Calculated properties

Formula & System & Functional & Result \\
\hline
gaseous Ir(NH2)3⁻ & doublet, anion of: triamidoiridium & ωB97X-D3(BJ) & shortest Ir-N distance (center to ligand) 1.945 Å; longest Ir-N distance (center to ligand) 1.965 Å; smallest N-Ir-N angle 95 degrees; largest N-Ir-N angle 133 degrees \\
gaseous Ir(Me-amd)(C2H4)⁺ & doublet, cation of: (N,N'-dimethylacetamidinato)(ethylene)iridium & ωB97X-D3(BJ) & shortest Ir-N distance (center to ligand) 1.874 Å; longest Ir-N distance (center to ligand) 2.089 Å; Ir-C distance (center to ligand) 2.124 Å; smallest C2H4-Ir-N angle 109 degrees; largest C2H4-Ir-N angle 174 degrees; N-Ir-N angle 65 degrees \\